AM05 predicts that a scheelite ReRbO4(001) slab (16.2 Å film) has an electron affinity of 3.13 eV.
r2SCAN meta-GGA predicts that a sheet of Mg2MnI6 has an electron affinity of 3.46 eV.
DFT-LDA predicts that an Al2GaScO6(10-10) slab (P-3m1, trigonal) (10.9 Å film) has an electron affinity of 3.94 eV.
HSE06 hybrid DFT gives a Co4SrGe6(001) slab (I-42m, tetragonal) (8.5 Å film) an electron affinity of 4.19 eV.
GGA-PBEsol predicts that a RbFr2Sb(0001) slab (P63/mmc, hexagonal) (6.0 Å film) has an electron affinity of 1.77 eV.
HISS gives titanium replacing vanadium in a sheet of CdV2Br6 (1 in 10) an electron affinity of 2.87 eV.
HISS gives the (010) surface of LaCu2F6 (C2/m) (4.1 Å film) (remark: doubtful: the cells may be in different spin or electronic states, so their differences needn't come from the stated change) an electron affinity of 4.74 eV.
HSE12s gives a two-dimensional (2D) nanosheet of SnCu2Cl6 an electron affinity of 4.84 eV.